With r²SCAN, we obtain for Sn2O in R-3m a bulk elastic modulus of 33 GPa. With HSE06, we obtain for KInHf2N4 in R-3m a magnetic moment of 0.00 μB/atom. With r²SCAN+rVV10, we obtain for TiNb2 in Fmmm a bulk elastic modulus of 152 GPa. Calculations on FeSbO3 in Cm with r²SCAN+U yield a magnetic moment of 0.00 μB/atom. With Boltzmann equation in PET-MAD, on a structure that the potential relaxed and DFT didn't, we obtain for CuPdO2 in Pmmm (temperature: 300) an average κL at 300 K (MLIP, BTE) of 42.01 W/(m K), a highest principal lattice thermal conductivity at 300 K from the Peierls–Boltzmann equation with a machine-learned force field of 59.11 W/(m K), a κL along the lowest-κ direction at 300 K (MLIP, BTE) of 32.07 W/(m K), an anisotropy factor κ_lat(max)/κ_lat(min) at T = 300 K from the BTE with MLIP force constants of 1.84, an average isotopically pure lattice thermal conductivity at 300 K (BTE, machine-learning potential) of 44.66 W/(m K) and a mode-averaged relative phonon linewidth ⟨Γ/ω⟩ (MLFF + BTE, 300 K) of 0.84 %. Calculations on LiMg2GeO3N in Pmn21 with HSE06 yield an E_f of -1.88 eV per atom. With linear response in r²SCAN, we obtain for Li3CaB6C6 in P-31m a λe-ph of 0.87. With r²SCAN, we obtain for BiTiVO6 in P21212 a magnetic moment of 0.00 μB/atom. With PBEsol, we obtain for Hf5Mo3O in P4/mmm a density of 13.09 g cm⁻³, a formation energy with respect to competing phases of 143 meV/atom and a DOS at EF of 1.23 per eV per atom. Calculations on Ga2GeAs2 in Imm2 with evGW0 from r²SCAN yield a lowest direct quasiparticle bandgap at the evGW₀ level of 1.32 eV. With HSE06, we obtain for GaAlH4S2BrCl5 in P1 a theoretical minimum direct band gap of 5.30 eV. With r²SCAN+rVV10, we obtain for NaMgSb in P4/nmm a theoretical Eg of 1.46 eV.